tetragonal BSbO₄ (I4₁/amd) was studied in DFT-PBEsol, where its frequency of the lowest Γ-point optical mode (negative values denote imaginary frequencies) equals 132.0 cm⁻¹, its mean high-frequency relative permittivity equals 4.556, its static refractive index n(0) averaged over directions equals 2.135 and its ne − no equals -0.051.
Within PET-OMAD-S (machine-learned potential), trigonal ordered Ga₀.₅Al₀.₅Sb (P3m1) is found to have a frequency of the lowest Γ-point optical mode (negative values denote imaginary frequencies) of 29.47 cm⁻¹.
α-quartz SiO2 (P3121) was studied in non-SCC DFTB (tight binding), where its frequency of the lowest Γ-point optical mode (negative values denote imaginary frequencies) equals 110.6 cm⁻¹.
An atomically thin sheet of ordered InSe₀.₅S₀.₅ was studied in SCAN, where its frequency of the lowest Γ-point optical mode (negative values denote imaginary frequencies) equals 42.80 cm⁻¹.
Within MACE-MPA-0 (machine-learned potential), SrCaSn2O6 (Fm-3m) is found to have a frequency of the lowest Γ-point optical mode (negative values denote imaginary frequencies) of -215.0 cm⁻¹.
monoclinic GaAlS₃ (Cm) was studied in MACE-MPA-0 (machine-learned potential), where its frequency of the lowest Γ-point optical mode (negative values denote imaginary frequencies) equals 70.39 cm⁻¹.
Within DFT (LDA), AlBN2 (P-4m2) is found to have a frequency of the lowest Γ-point optical mode (negative values denote imaginary frequencies) of 435.5 cm⁻¹.
Within SevenNet-0+D3(BJ) (machine-learned potential), Ga5PAs4 (R3m) is found to have a frequency of the lowest Γ-point optical mode (negative values denote imaginary frequencies) of 39.91 cm⁻¹.